{"compound": "Rh(CH2CHCH2)3 adsorbed on Rh(211)", "method": "detailed balance with unit sticking on rev-vdW-DF2", "remark": "this method missed its lab check on binding energies; some starts fell apart, so it may be short-lived", "log10(k_d/s⁻¹) for desorption at 200 °C": -28.5, "log10(k_d/s⁻¹) for desorption at 300 °C": -20.4, "log10(k_d/s⁻¹) for desorption at 400 °C": -14.7}
{"compound": "CH3CH2I adsorbate on Mo(110)", "method": "detailed balance with unit sticking on r²SCAN+rVV10//rev-vdW-DF2", "remark": "the same calculation in rev-vdW-DF2 missed its lab check on binding energies", "log10(k_d/s⁻¹) for desorption at 200 °C": 0.1, "log10(k_d/s⁻¹) for desorption at 300 °C": 2.8, "log10(k_d/s⁻¹) for desorption at 400 °C": 4.7}
{"compound": "O2 surface species on a Mo3Si(110) slab with silicon termination", "method": "detailed balance with unit sticking on optB88-vdW//rev-vdW-DF2", "remark": "the same calculation in rev-vdW-DF2 missed its lab check on binding energies", "log10(k_d/s⁻¹) for desorption at 200 °C": -10.6, "log10(k_d/s⁻¹) for desorption at 300 °C": -5.9, "log10(k_d/s⁻¹) for desorption at 400 °C": -2.6}
{"compound": "SiH3Cl adsorbed on Ni-terminated δ-Ni2Si(100) (axes b < a < c)", "method": "detailed balance with unit sticking on optB88-vdW//rev-vdW-DF2", "remark": "the same calculation in rev-vdW-DF2 missed its lab check on binding energies", "log10(k_d/s⁻¹) for desorption at 200 °C": -1.0, "log10(k_d/s⁻¹) for desorption at 300 °C": 2.1, "log10(k_d/s⁻¹) for desorption at 400 °C": 4.2}
{"compound": "cymene adsorbed on Ru(0001)", "system": "cymene: p-cymene", "method": "detailed balance with unit sticking on optB88-vdW//rev-vdW-DF2", "remark": "the same calculation in rev-vdW-DF2 missed its lab check on binding energies", "log10(k_d/s⁻¹) for desorption at 200 °C": -7.7, "log10(k_d/s⁻¹) for desorption at 300 °C": -3.0, "log10(k_d/s⁻¹) for desorption at 400 °C": 0.3}
{"compound": "SiI2* on Ni/Si-terminated NiSi(111)", "method": "detailed balance with unit sticking on r²SCAN+rVV10//rev-vdW-DF2", "remark": "the same calculation in rev-vdW-DF2 missed its lab check on binding energies; the surface itself rearranges; a bond is so stretched that an adsorbate may be little more than its pieces; some starts fell apart, so it may be short-lived", "log10(k_d/s⁻¹) for desorption at 200 °C": -17.2, "log10(k_d/s⁻¹) for desorption at 300 °C": -11.2, "log10(k_d/s⁻¹) for desorption at 400 °C": -7.0}
{"compound": "H2 adsorbate on W(110)", "method": "detailed balance with unit sticking on rev-vdW-DF2", "remark": "this method missed its lab check on binding energies", "log10(k_d/s⁻¹) for desorption at 200 °C": 10.3, "log10(k_d/s⁻¹) for desorption at 300 °C": 11.0, "log10(k_d/s⁻¹) for desorption at 400 °C": 11.5}
{"compound": "CHCOH adsorbate on Ni(111)", "method": "detailed balance with unit sticking on r²SCAN+rVV10//rev-vdW-DF2", "remark": "the same calculation in rev-vdW-DF2 missed its lab check on binding energies", "log10(k_d/s⁻¹) for desorption at 200 °C": -18.2, "log10(k_d/s⁻¹) for desorption at 300 °C": -11.9, "log10(k_d/s⁻¹) for desorption at 400 °C": -7.5}
{"compound": "atomic fluorine adsorbed on Si-terminated TaSi2(10-12)", "method": "detailed balance with unit sticking on optB88-vdW//rev-vdW-DF2", "remark": "the same calculation in rev-vdW-DF2 missed its lab check on binding energies", "log10(k_d/s⁻¹) for desorption at 200 °C": -39.1, "log10(k_d/s⁻¹) for desorption at 300 °C": -29.8, "log10(k_d/s⁻¹) for desorption at 400 °C": -23.2}
{"compound": "Rh(acac)(CO)2 adsorbed on Al/Rh-terminated RhAl(110)", "system": "acac: acetylacetonate", "method": "detailed balance with unit sticking on optB88-vdW//rev-vdW-DF2", "remark": "the same calculation in rev-vdW-DF2 missed its lab check on binding energies", "log10(k_d/s⁻¹) for desorption at 200 °C": -8.5, "log10(k_d/s⁻¹) for desorption at 300 °C": -3.5, "log10(k_d/s⁻¹) for desorption at 400 °C": 0.0}
{"compound": "AlF2I adsorbed on Al/Co-terminated CoAl(110)", "method": "detailed balance with unit sticking on r²SCAN+rVV10//rev-vdW-DF2", "remark": "the same calculation in rev-vdW-DF2 missed its lab check on binding energies; a pose with a barely broken bond is lower; some starts fell apart, so it may be short-lived; the slab's lower magnetic state isn't used", "log10(k_d/s⁻¹) for desorption at 200 °C": -3.8, "log10(k_d/s⁻¹) for desorption at 300 °C": -0.1, "log10(k_d/s⁻¹) for desorption at 400 °C": 2.5}
{"compound": "SiH3I* on Co/Si-terminated CoSi(100)", "method": "detailed balance with unit sticking on r²SCAN+rVV10//rev-vdW-DF2", "remark": "the same calculation in rev-vdW-DF2 missed its lab check on binding energies; some starts fell apart, so it may be short-lived; the slab's lower magnetic state isn't used", "log10(k_d/s⁻¹) for desorption at 200 °C": -6.8, "log10(k_d/s⁻¹) for desorption at 300 °C": -2.8, "log10(k_d/s⁻¹) for desorption at 400 °C": 0.1}
{"compound": "Si-terminated PtSi(011) slab (axes b < a < c) carrying adsorbed Pt(PF3)4", "method": "detailed balance with unit sticking on optB88-vdW//rev-vdW-DF2", "remark": "the same calculation in rev-vdW-DF2 missed its lab check on binding energies", "log10(k_d/s⁻¹) for desorption at 200 °C": 10.1, "log10(k_d/s⁻¹) for desorption at 300 °C": 11.3, "log10(k_d/s⁻¹) for desorption at 400 °C": 12.1}
{"compound": "TiF4 adsorbate on γ-phase TiAl(110) with Al termination", "method": "detailed balance with unit sticking on r²SCAN+rVV10//rev-vdW-DF2", "remark": "the same calculation in rev-vdW-DF2 missed its lab check on binding energies; the slab's lower magnetic state isn't used", "log10(k_d/s⁻¹) for desorption at 200 °C": -12.5, "log10(k_d/s⁻¹) for desorption at 300 °C": -7.2, "log10(k_d/s⁻¹) for desorption at 400 °C": -3.6}
{"compound": "SiH3N(CH3)2 surface species on a NiSi2(111) slab with silicon termination", "method": "detailed balance with unit sticking on rev-vdW-DF2", "remark": "this method missed its lab check on binding energies", "log10(k_d/s⁻¹) for desorption at 200 °C": 9.1, "log10(k_d/s⁻¹) for desorption at 300 °C": 10.6, "log10(k_d/s⁻¹) for desorption at 400 °C": 11.6}
{"compound": "CH3NC(CH3)NCO adsorbate on Cu(111)", "method": "detailed balance with unit sticking on rev-vdW-DF2", "remark": "this method missed its lab check on binding energies", "log10(k_d/s⁻¹) for desorption at 200 °C": 5.9, "log10(k_d/s⁻¹) for desorption at 300 °C": 8.0, "log10(k_d/s⁻¹) for desorption at 400 °C": 9.5}
{"compound": "CH3NH2 adsorbed on the Si-terminated HfSi(210) surface (b < c < a)", "method": "detailed balance with unit sticking on optB88-vdW//rev-vdW-DF2", "remark": "the same calculation in rev-vdW-DF2 missed its lab check on binding energies", "log10(k_d/s⁻¹) for desorption at 200 °C": 1.1, "log10(k_d/s⁻¹) for desorption at 300 °C": 3.7, "log10(k_d/s⁻¹) for desorption at 400 °C": 5.5}
{"compound": "CH3CH2CH3 adsorbed on the Si-terminated (112) surface of tetragonal WSi2", "method": "detailed balance with unit sticking on r²SCAN+rVV10//rev-vdW-DF2", "remark": "the same calculation in rev-vdW-DF2 missed its lab check on binding energies", "log10(k_d/s⁻¹) for desorption at 200 °C": 12.0, "log10(k_d/s⁻¹) for desorption at 300 °C": 12.4, "log10(k_d/s⁻¹) for desorption at 400 °C": 12.6}
{"compound": "AlCl surface species on an Al3Ti(110) slab with aluminum termination", "method": "detailed balance with unit sticking on r²SCAN+rVV10//rev-vdW-DF2", "remark": "the same calculation in rev-vdW-DF2 missed its lab check on binding energies", "log10(k_d/s⁻¹) for desorption at 200 °C": -10.5, "log10(k_d/s⁻¹) for desorption at 300 °C": -6.0, "log10(k_d/s⁻¹) for desorption at 400 °C": -2.8}
{"compound": "CH3Cl adsorbate on Ir(111)", "method": "detailed balance with unit sticking on rev-vdW-DF2", "remark": "this method missed its lab check on binding energies", "log10(k_d/s⁻¹) for desorption at 200 °C": 9.8, "log10(k_d/s⁻¹) for desorption at 300 °C": 10.7, "log10(k_d/s⁻¹) for desorption at 400 °C": 11.3}
{"compound": "Br atom adsorbed on the N/Ti-terminated (100) surface of TiN", "method": "detailed balance with unit sticking on r²SCAN+rVV10//rev-vdW-DF2", "remark": "the same calculation in rev-vdW-DF2 missed its lab check on binding energies", "log10(k_d/s⁻¹) for desorption at 200 °C": -25.8, "log10(k_d/s⁻¹) for desorption at 300 °C": -18.9, "log10(k_d/s⁻¹) for desorption at 400 °C": -14.1}
{"compound": "CO/MoSi2(10-11) (hexagonal phase, Si termination)", "method": "detailed balance with unit sticking on RPBE//rev-vdW-DF2", "remark": "the same calculation in rev-vdW-DF2 missed its lab check on binding energies", "log10(k_d/s⁻¹) for desorption at 200 °C": 6.4, "log10(k_d/s⁻¹) for desorption at 300 °C": 8.0, "log10(k_d/s⁻¹) for desorption at 400 °C": 9.1}
{"compound": "Ti(N(CH3)2)4 adsorbed on Si/Ti-terminated C54-TiSi2(131) (axes a < b < c)", "method": "detailed balance with unit sticking on r²SCAN+rVV10//rev-vdW-DF2", "remark": "the same calculation in rev-vdW-DF2 missed its lab check on binding energies; some starts fell apart, so it may be short-lived", "log10(k_d/s⁻¹) for desorption at 200 °C": -7.5, "log10(k_d/s⁻¹) for desorption at 300 °C": -2.0, "log10(k_d/s⁻¹) for desorption at 400 °C": 1.9}
{"compound": "TiF4* on Si/Ti-terminated Ti5Si3(0001)", "method": "detailed balance with unit sticking on r²SCAN+rVV10//rev-vdW-DF2", "remark": "the same calculation in rev-vdW-DF2 missed its lab check on binding energies; run without spin, with rev-vdW-DF2's change with spin added; the program warned about an electronic state", "log10(k_d/s⁻¹) for desorption at 200 °C": -11.8, "log10(k_d/s⁻¹) for desorption at 300 °C": -6.8, "log10(k_d/s⁻¹) for desorption at 400 °C": -3.4}
{"compound": "AlBr2I surface species on an Al3Ta(110) slab with aluminum termination", "method": "detailed balance with unit sticking on rev-vdW-DF2", "remark": "this method missed its lab check on binding energies", "log10(k_d/s⁻¹) for desorption at 200 °C": -8.7, "log10(k_d/s⁻¹) for desorption at 300 °C": -4.2, "log10(k_d/s⁻¹) for desorption at 400 °C": -1.1}
{"compound": "atomic chlorine adsorbed on Si-terminated Mo5Si3(110)", "method": "detailed balance with unit sticking on rev-vdW-DF2", "remark": "this method missed its lab check on binding energies", "log10(k_d/s⁻¹) for desorption at 200 °C": -26.5, "log10(k_d/s⁻¹) for desorption at 300 °C": -19.4, "log10(k_d/s⁻¹) for desorption at 400 °C": -14.3}
{"compound": "H2 adsorbed on the Si-terminated TiSi(210) surface (b < c < a)", "method": "detailed balance with unit sticking on RPBE//rev-vdW-DF2", "remark": "the same calculation in rev-vdW-DF2 missed its lab check on binding energies", "log10(k_d/s⁻¹) for desorption at 200 °C": 13.6, "log10(k_d/s⁻¹) for desorption at 300 °C": 13.8, "log10(k_d/s⁻¹) for desorption at 400 °C": 13.8}
{"compound": "Al(EtCp)(CH3)2 adsorbed on Al-terminated RuAl(100)", "method": "detailed balance with unit sticking on r²SCAN+rVV10//rev-vdW-DF2", "remark": "the same calculation in rev-vdW-DF2 missed its lab check on binding energies", "log10(k_d/s⁻¹) for desorption at 200 °C": 1.3, "log10(k_d/s⁻¹) for desorption at 300 °C": 4.5, "log10(k_d/s⁻¹) for desorption at 400 °C": 6.8}
{"compound": "CH4 on N-terminated ε-TaN(10-11)", "method": "detailed balance with unit sticking on r²SCAN+rVV10//rev-vdW-DF2", "remark": "the same calculation in rev-vdW-DF2 missed its lab check on binding energies", "log10(k_d/s⁻¹) for desorption at 200 °C": 9.0, "log10(k_d/s⁻¹) for desorption at 300 °C": 9.9, "log10(k_d/s⁻¹) for desorption at 400 °C": 10.4}
{"compound": "Al(CH3CH(CH2)CH3)I2 adsorbed on Al-terminated θ-CuAl2(001)", "method": "detailed balance with unit sticking on RPBE//rev-vdW-DF2", "remark": "the same calculation in rev-vdW-DF2 missed its lab check on binding energies", "log10(k_d/s⁻¹) for desorption at 200 °C": 8.7, "log10(k_d/s⁻¹) for desorption at 300 °C": 10.3, "log10(k_d/s⁻¹) for desorption at 400 °C": 11.4}
{"compound": "AlHI2* on Al/Ir-terminated IrAl(110)", "method": "detailed balance with unit sticking on r²SCAN+rVV10//rev-vdW-DF2", "remark": "the same calculation in rev-vdW-DF2 missed its lab check on binding energies; a bond is so stretched that an adsorbate may be little more than its pieces; some starts fell apart, so it may be short-lived", "log10(k_d/s⁻¹) for desorption at 200 °C": -21.3, "log10(k_d/s⁻¹) for desorption at 300 °C": -14.6, "log10(k_d/s⁻¹) for desorption at 400 °C": -10.0}
{"compound": "Si-terminated NbSi2(10-12) slab with adsorbed cyclo[CH2CH2CH2CH2CH2]", "method": "detailed balance with unit sticking on rev-vdW-DF2", "remark": "this method missed its lab check on binding energies", "log10(k_d/s⁻¹) for desorption at 200 °C": 11.5, "log10(k_d/s⁻¹) for desorption at 300 °C": 12.2, "log10(k_d/s⁻¹) for desorption at 400 °C": 12.6}